First-principles data

Q: What does DFT-LDA give for ordered PdGe0.5Si0.5 (No. 51) (remark: doubtful: it includes the strain energy of another functional's geometry)?
A: The formation energy is -0.50 eV/atom.

Task: estimate the RPA@r2SCAN result for SnAuPd (No. 216).
Answer: formation energy -0.10 eV/atom

Q: What does PET-OMat-S+D3(BJ) (machine-learned potential) give for Hg2Zn3MgS2Se4 (No. 8)?
A: The formation energy is -0.63 eV/atom.

Q: What does PET-OMat-S (machine-learned potential) give for SrCaCo4N4 (I422)?
A: The formation energy is -0.38 eV/atom.

Q: What does DFT (PBEsol) give for Pd2UGe2 (No. 139) (remark: not the ground state)?
A: The formation energy is -0.43 eV/atom.

Q: What does HSE06 hybrid DFT give for In2Lu (No. 191)?
A: The formation energy is -0.40 eV/atom.

Task: estimate the SevenNet-l3i5 (machine-learned potential) result for Ag2HgSnS4 (Ama2).
Answer: formation energy -0.24 eV/atom

Task: estimate the DFT (PBEsol) result for MgZn3W4O16 (C2).
Answer: formation energy -2.13 eV/atom

Q: What does r2SCAN meta-GGA give for WSbBi (No. 139) (remark: doubtful: it includes the strain energy of another functional's geometry)?
A: The formation energy is 0.24 eV/atom.

Q: What does SevenNet-l3i5 (machine-learned potential) give for ScInN2 (P3m1)?
A: The formation energy is -0.81 eV/atom.

Task: estimate the rVV10 result for ReSnTe4 (No. 12).
Answer: formation energy 0.07 eV/atom

Task: estimate the r2SCAN meta-GGA result for TaSrO3 (No. 140).
Answer: formation energy -3.12 eV/atom

Q: What does PBEsol+D3(BJ) give for fluorite-type PbO2?
A: The formation energy is -0.90 eV/atom.
When PbO2 (tetragonal, P42/mnm) is measured, the formation enthalpy is -277.4 kJ/mol (298 K).

Q: What does optB88-vdW give for W13Cu3 (No. 38) (remark: doubtful: it includes the strain energy of another functional's geometry)?
A: The formation energy is 0.26 eV/atom.

Q: What does TPSS give for Co7Ti (No. 225) (remark: doubtful: it includes the strain energy of another functional's geometry)?
A: The formation energy is -0.07 eV/atom.

Q: What does r2SCAN+rVV10 give for Sn2TiS4Se2 (No. 12)?
A: The formation energy is -0.80 eV/atom.

Task: estimate the RPA@r2SCAN result for AgCuAl2O4 (No. 187).
Answer: formation energy -2.29 eV/atom

Task: estimate the DFT (PBEsol) result for Pb2HfPd9 (No. 164).
Answer: formation energy -0.49 eV/atom

Q: What does PET-MAD-S 1.6 (machine-learned potential) give for Cu5Si (No. 12)?
A: The formation energy is -0.04 eV/atom.

Q: What does r2SCAN meta-GGA give for GaLiS2 (No. 38)?
A: The formation energy is -1.07 eV/atom.

Q: What does AM05 give for Al2Ca6O (No. 225) (remark: doubtful: it includes the strain energy of another functional's geometry)?
A: The formation energy is -0.75 eV/atom.

Q: What does HSE06 hybrid DFT give for Ag3C (No. 182) (remark: doubtful: it includes the strain energy of another functional's geometry)?
A: The formation energy is 1.10 eV/atom.

Q: What does SevenNet-0 (machine-learned potential) give for TiHfSr3O7 (No. 107)?
A: The formation energy is -3.20 eV/atom.

Task: estimate the PET-OMAD-S (machine-learned potential) result for ordered Cs1.5Na1.5Bi (No. 156).
Answer: formation energy -0.37 eV/atom